Ba<sub>2</sub>IrNZn [P4/mmm], -2% uniaxial strain parallel to [110] by hybrid DFT (HSE06) -> N(E) within ~0.2 eV of E<sub>F</sub> 0.420 states/eV per atom, strain energy per atom 1.026 meV atom⁻¹, uniaxial stress (+ tensile, − compressive) -0.786 GPa
hexagonal titanium diboride, (10-10) in-plane biaxial strain of +1.2% by HSEsol -> N(E) within ~0.2 eV of E<sub>F</sub> 0.100 states/eV per atom, strain energy per atom 5.112 meV atom⁻¹, average in-plane stress (tensile positive) 8.056 GPa
Al<sub>2</sub>AsBi<sub>4</sub>Ga<sub>3</sub> [Imm2] by DFT (r2SCAN) -> N(E) within ~0.2 eV of E<sub>F</sub> 0.031 states/eV per atom
YNi2Cu4 [I4/mmm] by r²SCAN+rVV10 -> N(E) within ~0.2 eV of E<sub>F</sub> 0.474 states/eV per atom
HfMoNiSi2 [I-4m2] by DFT (r2SCAN) -> N(E) within ~0.2 eV of E<sub>F</sub> 0.616 states/eV per atom
Al<sub>2</sub>NbRu [P4/mmm] by revTPSS -> N(E) within ~0.2 eV of E<sub>F</sub> 0.589 states/eV per atom, Fermi-surface average of v<sub>F</sub> 4.061 10⁵ m/s
AsLaTa [P4/nmm], cell parameters taken from LaZrAs by HSEsol -> N(E) within ~0.2 eV of E<sub>F</sub> 0.897 states/eV per atom
AgNiSrZn [R3m], cell parameters taken from SrIrNiZn by DFT (PBEsol) -> N(E) within ~0.2 eV of E<sub>F</sub> 0.472 states/eV per atom, Fermi-surface average of v<sub>F</sub> 4.859 10⁵ m/s, unscreened plasma energy averaged over polarisation directions 4.197 eV, in-plane Drude plasma frequency 4.897 eV, Drude plasma energy ħω_p along the c axis 2.213 eV, bulk resistivity × MFP, directional mean 16.89 10⁻¹⁶ Ω m²